[r2SCAN ΔSCF on r2SCAN+rVV10 geometries] ZnO(0001) (wurtzite, hydroxylated, 5.6 bridging OH/nm²), surface Zn atom (bonded to 4 O, and to Cl of the adsorbate; 1.0 Å below the adsorbate-free surface's top heavy atom) beside the adsorbed product of the step O-H* + MoO2Cl2 → O-MoO2Cl* + HCl, adsorption density 0.92 nm⁻² (remark: its lab check passed, but had no case like this; the slab has an unscreened polarization field; the slab's own field lowers the top's lines by roughly 0.2 eV against the substrate's; its calibration, in a metal, may not carry over; the product may have lower forms): core-level Zn 2p3/2 binding energy (from the vacuum level of the adsorbate-free surface, calibrated to one measured line) = 1024.45 eV
[PBEsol ΔSCF on r2SCAN+rVV10 geometries] clean amorphous InGaZnO4, surface Zn atom (bonded to 3 O, and to C of the adsorbate; 1.7 Å below the adsorbate-free surface's top heavy atom) beside reacted AlMe3 (split into C2H6Al (on O and Zn) and CH3 (on In)), adsorption density 0.86 nm⁻² (remark: its lab check passed, but had no case like this; one small patch, and a learned potential made the glass; its calibration, in a metal, may not carry over; other products may be lower): core-level Zn 2p3/2 binding energy (from the vacuum level of the adsorbate-free surface, calibrated to one measured line) = 1027.81 eV